- CuNiP2O7 (C2): r2SCAN+U average on-site plus induced spin moment μs per Cu 1 Bohr magnetons, average on-site plus induced spin moment μs per Ni 2 Bohr magnetons
- NbMnFeGe (F-43m): r²SCAN (remark: With all its spins parallel, the crystal lies 34 meV per spin above this order in r2SCAN, which is far less than in the model. So its spins don't follow the model, and none of these values can be relied on) average on-site plus induced spin moment μs per Mn 1.87 Bohr magnetons, average on-site plus induced spin moment μs per Fe 1.63 Bohr magnetons
- YTiZn2 (P4/mmm): r²SCAN average on-site plus induced spin moment μs per Ti 1.07 Bohr magnetons
- LaMoO4 (Cmcm): r2SCAN+U average on-site plus induced spin moment μs per Mo 1 Bohr magnetons
- K3NaTc2O8 (C2/m): r²SCAN average on-site plus induced spin moment μs per Tc 0.99 Bohr magnetons
- Mg5CrS6 (C2/m): r²SCAN average on-site plus induced spin moment μs per Cr 4 Bohr magnetons
- PdRhGeO6 (P42nm): r²SCAN average on-site plus induced spin moment μs per Rh 1 Bohr magnetons
- NbMn4Ru (F-43m): r²SCAN (remark: With all its spins parallel, the crystal lies 215 meV per spin above this order in r2SCAN, which is far less than in the model. So its spins don't follow the model, and none of these values can be relied on) average on-site plus induced spin moment μs per Mn 2.62 Bohr magnetons